Computed values

GGA-PBEsol run on AgCrTi₂ in P4/mmm, tetragonal finished: E_form = -0.04 eV per atom